{"compound": "MgNiPd3Ag4", "space_group": "No. 44", "method": "DFT-r2SCAN", "theoretical density [g/cc]": 9.859, "average nearest-neighbour interatomic distance [Å]": 2.724, "a [Å]": 4.006, "lattice parameter b [Å]": 8.345, "unit-cell parameter c [Å]": 8.400, "average distance from Pd to its 12 nearest neighbors [Å]": 2.795}
{"compound": "InGa3Al2As2Sb4", "space_group": "No. 1", "method": "DFT-r2SCAN", "theoretical density [g/cc]": 5.045, "average nearest-neighbour interatomic distance [Å]": 2.544, "a [Å]": 7.414, "lattice parameter b [Å]": 7.418, "unit-cell parameter c [Å]": 7.424, "average distance from Ga to its 4 nearest neighbors [Å]": 2.601}
{"compound": "Hf5ZrFeAs2", "space_group": "Amm2", "method": "DFT-r2SCAN", "theoretical density [g/cc]": 11.71, "average nearest-neighbour interatomic distance [Å]": 2.713, "a [Å]": 3.493, "lattice parameter b [Å]": 12.95, "unit-cell parameter c [Å]": 7.459, "average distance from Zr to its 2 nearest neighbors [Å]": 2.552}
{"compound": "TaNb3Cr3", "space_group": "No. 183", "method": "DFT-r2SCAN", "theoretical density [g/cc]": 9.467, "average nearest-neighbour interatomic distance [Å]": 2.592, "a [Å]": 4.876, "unit-cell parameter c [Å]": 5.243, "average distance from Ta to its 14 nearest neighbors [Å]": 2.890, "average distance from Nb to its 14 nearest neighbors [Å]": 2.955}
{"compound": "YLuCl2F4", "space_group": "I4/mmm", "method": "DFT-r2SCAN", "theoretical density [g/cc]": 3.523, "average nearest-neighbour interatomic distance [Å]": 2.251, "a [Å]": 6.072, "unit-cell parameter c [Å]": 10.50, "average distance from F to its 2 nearest neighbors [Å]": 2.147, "average distance from Cl to its 2 nearest neighbors [Å]": 2.625}
{"compound": "Zr3PdPtNiAl3", "space_group": "No. 174", "method": "DFT-r2SCAN", "theoretical density [g/cc]": 7.719, "average nearest-neighbour interatomic distance [Å]": 2.637, "a [Å]": 7.066, "unit-cell parameter c [Å]": 3.556, "average distance from Pt to its 9 nearest neighbors [Å]": 2.779, "average distance from Pd to its 9 nearest neighbors [Å]": 2.779}
{"compound": "ordered ScAgHf0.5Zr0.5S4", "space_group": "No. 12", "method": "DFT-HSE06", "theoretical density [g/cc]": 4.476, "average nearest-neighbour interatomic distance [Å]": 2.528, "a [Å]": 13.11, "lattice parameter b [Å]": 7.608, "unit-cell parameter c [Å]": 7.556, "lattice parameter β (conventional cell) [degrees]": 125.0}
{"compound": "Co4Ni5Pt", "space_group": "Amm2", "method": "DFT-r2SCAN", "theoretical density [g/cc]": 10.78, "average nearest-neighbour interatomic distance [Å]": 2.477, "a [Å]": 3.514, "lattice parameter b [Å]": 3.519, "unit-cell parameter c [Å]": 18.04, "average distance from Pt to its 12 nearest neighbors [Å]": 2.546}
{"compound": "Pt4Se3S", "space_group": "P-1", "method": "DFT-HSE06", "theoretical density [g/cc]": 11.50, "average nearest-neighbour interatomic distance [Å]": 2.371, "a [Å]": 6.619, "lattice parameter b [Å]": 6.696, "unit-cell parameter c [Å]": 6.839, "average distance from S to its 4 nearest neighbors [Å]": 2.336}
{"compound": "ordered Mg0.75Cd0.25IrRhAl", "space_group": "No. 215", "method": "DFT-r2SCAN", "theoretical density [g/cc]": 10.82, "average nearest-neighbour interatomic distance [Å]": 2.622, "a [Å]": 6.093, "average distance from Mg to its 8 nearest neighbors [Å]": 2.628, "average distance from Cd to its 8 nearest neighbors [Å]": 2.671}
{"compound": "AgAuSn2Sb2", "space_group": "No. 29", "method": "DFT-PBEsol", "theoretical density [g/cc]": 8.745, "average nearest-neighbour interatomic distance [Å]": 2.719, "a [Å]": 6.753, "lattice parameter b [Å]": 6.722, "unit-cell parameter c [Å]": 13.15, "average distance from Au to its 6 nearest neighbors [Å]": 2.744}
{"compound": "Mn3NiSn8", "space_group": "P422", "method": "DFT-r2SCAN", "remark": "not the ground state", "theoretical density [g/cc]": 7.815, "average nearest-neighbour interatomic distance [Å]": 2.789, "a [Å]": 6.614, "unit-cell parameter c [Å]": 5.698, "average distance from Ni to its 10 nearest neighbors [Å]": 2.786, "average distance from Mn to its 10 nearest neighbors [Å]": 2.871}
{"compound": "ordered TaMo0.5W0.5SiC3", "space_group": "No. 8", "method": "DFT-r2SCAN", "theoretical density [g/cc]": 8.608, "average nearest-neighbour interatomic distance [Å]": 1.978, "a [Å]": 17.78, "lattice parameter b [Å]": 3.185, "unit-cell parameter c [Å]": 5.514, "lattice parameter β (conventional cell) [degrees]": 108.0}
{"compound": "Ba4Al4P4ON", "space_group": "No. 65", "method": "DFT-r2SCAN", "theoretical density [g/cc]": 3.925, "average nearest-neighbour interatomic distance [Å]": 2.457, "a [Å]": 5.670, "lattice parameter b [Å]": 21.35, "unit-cell parameter c [Å]": 5.670, "average distance from O to its 4 nearest neighbors [Å]": 2.056}
{"compound": "Al4Ni", "space_group": "No. 12", "method": "DFT-PBEsol", "theoretical density [g/cc]": 3.617, "average nearest-neighbour interatomic distance [Å]": 2.432, "average distance from Ni to its 8 nearest neighbors [Å]": 2.433}
{"compound": "Mg2CdHf3N6", "space_group": "No. 157", "method": "DFT-HSE06", "theoretical density [g/cc]": 8.438, "average nearest-neighbour interatomic distance [Å]": 2.095, "a [Å]": 5.672, "unit-cell parameter c [Å]": 5.514, "average distance from Mg to its 4 nearest neighbors [Å]": 2.123, "average distance from Cd to its 4 nearest neighbors [Å]": 2.260}